compound; space group; case; theory; remark; VBM depth below vacuum [eV]
Sc₂SeTe₂; -; ultrathin sheet; DFT-PBE; doubtful; 5.32
GeSiO₄(001); P2₁; 21.4 Å film; optB88-vdW; -; 8.28
NbLuO₄(110); I4₁/amd; 7.6 Å film; DFT (r2SCAN); -; 7.73
ZnSiN2; P3m1; (11-20) surface, 4.6 Å film; DFT-PBEsol; -; 5.66
LuCsS₂(11-20); R-3m; 5.9 Å film; DFT-PBEsol; -; 3.89
AuLiI₄; P2₁/c; ultrathin sheet, 1 layer; HSE06@PBE; -; 6.66
SnGeSe₂; Pmc2₁; ultrathin sheet, 2 layers; HSE06@PBE; doubtful; 5.03
β-Ge3N4; P63/m; (0001) surface, 4.6 Å film; DFT-PBE; -; 6.07
tetragonal SiS2; I-42d; (110) surface, 14.0 Å film; MS2; -; 7.01
paratellurite (TeO₂); -; (001) slab, 7.4 Å film; DFT-PBEsol; -; 6.23
MgCd2Zn2Te5; R3m; (11-20) surface, 4.5 Å film; DFT (r2SCAN); -; 5.75
Pb₃S₂Se(100); C2/m; 12.9 Å film; PW91; -; 4.65
ZnGeN2; R3m; (11-20) surface, 4.8 Å film; DFT-PBE; -; 5.63
HfSiO₄(110); F-43m; 5.8 Å film; PBE0@PBE; -; 7.06
akimotoite (MgSiO3); R-3; (0001) surface, 9.1 Å film; PBEsol+D3; -; 4.95
AlScN₂(110); P4/mmm; 6.5 Å film; DFT (r2SCAN); -; 3.77